{"formula": "ordered Ga0.5Al0.5As0.5P0.5", "sg": "Pmm2", "case": "3/3 superlattice", "xc": "GLLB-SC", "m_h* (harmonic average over directions) [m₀]": 0.273}
{"formula": "Al2SeS", "case": "sheet, two layers, parallel, Se over S", "xc": "PW91", "remark": "doubtful", "electron affinity (EA) [eV]": 4.2}